DFT results

- HgCd<sub>2</sub>Mg<sub>2</sub>SeTe<sub>4</sub> [Cm, monoclinic]: PBEsol electron effective mass 0.09 electron masses
- InAg<sub>2</sub> [Cmcm, orthorhombic], -1.5% biaxial strain in the (001) plane: r²SCAN density of states within about 0.2 eV of the Fermi level 0.276 states/eV per atom, energy relative to the unstrained cell 2.939 meV/atom, mean in-plane stress, positive in tension -1.730 GPa
- ZnMg<sub>2</sub>O<sub>3</sub> [C2/m, monoclinic]: r²SCAN formation energy -2.5 eV per atom
- Ni<sub>2</sub>LaMgSi<sub>2</sub> [P-3m1, trigonal]: GAM volume 17 Å³ per atom
- Sn2TaSe4Te2 [C2/m], +0.5% biaxial strain in the (001) plane: rVV10 (remark: without LO-TO splitting) highest zone-center phonon 192 cm⁻¹
- GaAl4AsSb4 [R3m], -1.5% biaxial strain in the (0001) plane: PBEsol lowest optical phonon at the zone centre (negative if imaginary) 35.39 cm⁻¹
- W<sub>5</sub>Ta<sub>2</sub>Ti [I4/mmm, tetragonal]: r2SCAN+SOC volume 16 Å³ per atom
- AlGa<sub>2</sub>InSb<sub>2</sub>As<sub>2</sub> [Cm, monoclinic], -1% uniaxial strain along [001]: SevenNet-0 (machine-learned potential) energy relative to the unstrained cell 0.456 meV/atom, uniaxial stress, positive in tension -0.514 GPa